Computed values

Within ωB97X-D3(BJ), gaseous Ti(SiHCl2)(CH3)Cl2 is found to have a net dipole moment of 1.56 D.

gaseous Ga(SiHClCH3)(CH3)2 was studied in ωB97X-D3(BJ), where its net dipole moment equals 2.40 D.

Within ωB97X-D3(BJ), gaseous CoH(SiH3)2(PF3)3 is found to have a net dipole moment of 0.83 D.

gaseous Rh(C2H5)(CO)4 was studied in ωB97X-D3(BJ), where its net dipole moment equals 0.24 D.